Q: What does r2SCAN+rVV10 give for TiN (001) on top of CaWO4 (001) (scheelite type) (remark: this method failed a lab check: a work of adhesion's change between two substrates)?
A: The work of interfacial separation per unit area is 0.73 J m-2, the min(W_sep, 2γ_metal) is 0.73 J m-2 and the contact angle (CA) is 126 deg.

Q: What does r2SCAN+rVV10 give for tetragonal CoSn2 (100) on 6H SiC (0001)B (remark: this method failed a lab check: work of separation)?
A: The interface separation energy is 2.61 J m-2.

Q: What does r2SCAN+rVV10 give for rutile IrO2 (100) on cubic SrN2O6 (110) (remark: this method failed a lab check: work of separation)?
A: The interface separation energy is 1.10 J m-2.

Q: What does r2SCAN+rVV10 give for monoclinic TiO (20-1) on rhombohedral PdCoO2 (01-12)?
A: The interface separation energy is 3.10 J m-2, the shortest interatomic distance across the interface is 2.04 angstrom and the contact potential difference Φ(TiO) − Φ(PdCoO2) is -2.18 eV.

Task: estimate the r2SCAN+rVV10 result for orthorhombic AuSn4 (010) on cubic Mg3NF3 (100) (remark: this method failed a lab check: work of separation).
Answer: interface separation energy 0.60 J m-2

Task: estimate the r2SCAN+rVV10 result for Ir(111) on LaAlO3(11−20) (rhombohedral perovskite structure) (remark: this method failed a lab check: a work of adhesion's change between two substrates).
Answer: work of interfacial separation per unit area 1.36 J m-2, min(W_sep, 2γ_metal) 1.36 J m-2 and contact angle (CA) 122 deg

Task: estimate the r2SCAN+rVV10 result for Fd-3m PrMg2(110) on F-43m CdSe(110) (remark: this method failed a lab check: work of separation).
Answer: interface separation energy 1.70 J m-2

Task: estimate the r2SCAN+rVV10 result for Pnnm PtGe2(010) on Fddd TiSi2(111).
Answer: interface separation energy 1.94 J m-2, shortest interatomic distance across the interface 2.34 angstrom and contact potential difference Φ(PtGe2) − Φ(TiSi2) 0.20 eV